Calculated properties

compound; symmetry; system; lab value; theory; remark; static permittivity
Sr2MgSbAs; Cmc2_1, No. 36; -; -; DFT-r2SCAN; -; 14.1
CdLa2PbO6; R3, No. 146; -; -; DFT-r2SCAN; -; 19.3
Cs2BiOF5; I4mm, No. 107; at the lattice parameters of Cs2SbOF5; -; DFT-PBEsol; -; 6.3
Ruddlesden–Popper Sr3Ti2O7; I4/mmm; -; static permittivity 57.9 (ceramic, at 2.5 GHz); DFT-r2SCAN; -; 129.4
KScTe2; P6_3/mmc, No. 194; -; -; DFT (LDA); doubtful; 16.9
K2LiNbO4; I-4, No. 82; -; -; DFT-PBEsol; -; 9.0
Na3TeO3F3; R3, No. 146; -; -; r2SCAN+D4; -; 5.6
Ag3NbSe3Te; R3m, No. 160; -; -; DFT-PBEsol; -; 7.0
CsBr2; C2/m; -; -; DFT-PBEsol; -; 9.7
ordered CsAgCdTe1.5Se0.5; C2, No. 5; -; -; DFT-PBEsol; doubtful; 13.8
YSeO3F; P2_1/m, No. 11; ε_[100] = +1.5%, uniaxial; -; r2SCAN+D3(BJ)-ATM; -; 7.5
AgMg2GaS4; I-42m, No. 121; -; -; DFT-r2SCAN; -; 7.3
Mg3V2O8 (magnesium orthovanadate); Cmce, No. 64; +0.5% (001) biaxial strain; unstrained Mg3V2O8 (Cmce): static permittivity 9.4 (ceramic, microwave frequency); DFT-r2SCAN; -; 9.1
K2CdSiO4; I-4; -; -; r2SCAN+D3(BJ)-ATM; -; 13.4
chalcopyrite AgAlS2; I-42d; -; -; r2SCAN+D3(BJ)-ATM; -; 7.5
ordered Sn0.75Ge0.25O2; P-4m2, No. 115; -; -; r2SCAN+D3(BJ)-ATM; -; 14.3
K5AgO2Po; P4/mmm, No. 123; -; -; DFT-r2SCAN; -; 6.8
ordered In0.5Ga0.5P; Cmmm, No. 65; at p = 1.5 GPa; -; N12; -; 11.2
RbKCaSnO4; P2/m, No. 10; -; -; r2SCAN+D3(BJ); -; 10.2
TaNO; I41md; -; -; DFT-r2SCAN; -; 31.7
SrAg2PbCl6; R-3; at 3 GPa; -; DFT-PBEsol; -; 10.0
YInGe2O7; C2, No. 5; (001) in-plane biaxial strain of +2%, no out-of-plane cell relaxation; -; DFT-r2SCAN; -; 10.4
CaMg5P4; P-3m1, No. 164; +2.4% (0001) biaxial strain; -; DFT-r2SCAN; -; 19.3
BaSr3O3; R3m, No. 160; -; -; DFT-PBEsol; doubtful; 18.5
BaInO6I; P312, No. 149; -; -; r2SCAN+D3(BJ)-ATM; -; 9.4
RbAcSeTe; R3m, No. 160; -; -; DFT-PBEsol; -; 11.9
In2Ga4AlN7; Imm2, No. 44; -; -; DFT-PBEsol; doubtful; 11.7
ZnIr2Te4; Fd-3m, No. 227; -; -; DFT-PBEsol; doubtful; 19.0
HfThBr8; I-4m2; -; -; DFT-PBEsol; -; 13.4
MgScNO; P4/mmm, No. 123; -; -; DFT-r2SCAN; doubtful: two programs disagree under PBEsol; 27.7
Sc2AlF9; P-3m1, No. 164; -0.8% (0001) biaxial strain; -; r2SCAN+D3(BJ)-ATM; -; 6.4
NbNO; C2/m, No. 12; -; -; DFT-r2SCAN; -; 54.3